Calculated properties

compound, space group, system, method, calculated Eg^dir [eV]
MgHg3S4, R3m, +2.4% biaxial strain in the (0001) plane, GW (G0W0 from r2SCAN), 0.665